Within r2SCAN+rVV10, Nb2GaC(0001)/Pm(0001) is found to have a work of interfacial separation of 3.19 J m-2, a shortest interatomic distance across the interface of 2.96 Å and a ΔΦ (Nb2GaC relative to Pm) of 0.95 eV.

Within r2SCAN+rVV10, Im-3m W(100) on Pmmn CuTe(001) is found to have a work of interfacial separation of 2.34 J m-2, a shortest interatomic distance across the interface of 2.76 Å and a ΔΦ (W relative to CuTe) of -0.47 eV.

Within r2SCAN+rVV10, BaHCl(001)/hexagonal CdS(11-20) is found to have a work of interfacial separation of 0.26 J m-2, a shortest interatomic distance across the interface of 2.70 Å and a dipole-induced potential shift at the interface of -0.40 eV.

Within r2SCAN+rVV10, Zr(0001)/hexagonal Co(0001) is found to have a work of interfacial separation of 4.40 J m-2, a shortest interatomic distance across the interface of 2.49 Å and a ΔΦ (Zr relative to Co) of -0.69 eV.

SiC(111)B (F-43m)/cubic ZrO2(111) was studied in r2SCAN+rVV10, where its work of interfacial separation equals 2.63 J m-2, its shortest interatomic distance across the interface equals 1.95 Å and its dipole-induced potential shift at the interface equals 1.83 eV.

Within r2SCAN+rVV10, Ti2N(111) (anti-rutile type) with a Bi(0001) overlayer is found to have a work of separation (WoS) of 1.28 J m-2, a Young contact angle θY of 0 degrees and a metal–substrate distance of 2.24 Å.

Within r2SCAN+rVV10, Pm-3m NdB6(111) on Fm-3m TiC(100) is found to have a work of interfacial separation of 1.85 J m-2, a shortest interatomic distance across the interface of 1.65 Å and a ΔΦ (NdB6 relative to TiC) of -0.64 eV.

AgBr(110)/AlInN2(100) [wurtzite (11-20)] was studied in r2SCAN+rVV10, where its work of interfacial separation equals 1.15 J m-2, its shortest interatomic distance across the interface equals 2.22 Å and its dipole-induced potential shift at the interface equals -0.01 eV.

Sc2Si2O7(110) (thortveitite type) with a Zn(0001) overlayer was studied in r2SCAN+rVV10 (remark: this method failed a lab check: a work of adhesion's change between two substrates), where its work of separation (WoS) equals 0.46 J m-2, its min(W_sep, 2γ_metal) equals 0.46 J m-2 and its Young contact angle θY equals 102 degrees.

Fd-3m Si(100) on P-4m2 AlInP2(100) [zincblende (110)] was studied in r2SCAN+rVV10, where its work of interfacial separation equals 1.88 J m-2, its shortest interatomic distance across the interface equals 2.21 Å and its dipole-induced potential shift at the interface equals 0.13 eV.

Within r2SCAN+rVV10, Nb3Se4(10-10)/Sr3SiO(100) (remark: this method failed a lab check: work of separation) is found to have a work of interfacial separation of 1.20 J m-2.

Within r2SCAN+rVV10, ScSe(100)/Fe3Si(100) is found to have a work of interfacial separation of 1.98 J m-2, a shortest interatomic distance across the interface of 2.72 Å and a ΔΦ (ScSe relative to Fe3Si) of -1.33 eV.

Within r2SCAN+rVV10, YN(100)/Ag2O3(010) is found to have a work of interfacial separation of 3.49 J m-2, a shortest interatomic distance across the interface of 1.44 Å and a dipole-induced potential shift at the interface of -2.39 eV.

ZnFe2O4(100)/Cu2ZnSiTe4(001) was studied in r2SCAN+rVV10, where its work of interfacial separation equals 1.13 J m-2, its shortest interatomic distance across the interface equals 1.85 Å and its dipole-induced potential shift at the interface equals 1.41 eV.

Cu(001) on NaTaO3(001) (orthorhombic perovskite structure) was studied in r2SCAN+rVV10 (remark: this method failed a lab check: a work of adhesion's change between two substrates), where its work of separation (WoS) equals 0.92 J m-2, its min(W_sep, 2γ_metal) equals 0.92 J m-2 and its Young contact angle θY equals 123 degrees.

P212121 ZnO2H2(001) on I41/a SrWO4(101) was studied in r2SCAN+rVV10, where its work of interfacial separation equals 0.83 J m-2, its shortest interatomic distance across the interface equals 1.97 Å and its dipole-induced potential shift at the interface equals 2.03 eV.